Simulation summary

Rb4PbBr6 [R-3c], In on the Pb site, substituted fraction x = 1/4 by r2SCAN+rVV10 => substitution energy 0.85 eV